LaRh2GaAs (P4/nmm, tetragonal) was studied in DFT (r2SCAN), where its absorption cross section per unit volume of a small sphere in water from 400 to 700 nm equals 17 μm²/μm³ and its absorption cross section per unit volume of a small sphere in water from 700 to 1350 nm equals 7.4 μm²/μm³.
Within DFT (r2SCAN), PtGaSb (F-43m, cubic) is found to have an absorption cross section per unit volume of a small sphere in water from 400 to 700 nm of 12 μm²/μm³ and an absorption cross section per unit volume of a small sphere in water from 700 to 1350 nm of 7.5 μm²/μm³.
Within DFT (r2SCAN), Sr10Al4Si6O (Immm) is found to have an absorption cross section per unit volume of a small sphere in water from 400 to 700 nm of 14 μm²/μm³ and an absorption cross section per unit volume of a small sphere in water from 700 to 1350 nm of 3.8 μm²/μm³.
Within DFT (r2SCAN), HfTiPt6 (P4/mmm, tetragonal) is found to have an absorption cross section per unit volume of a small sphere in water from 400 to 700 nm of 6.8 μm²/μm³ and an absorption cross section per unit volume of a small sphere in water from 700 to 1350 nm of 2.1 μm²/μm³.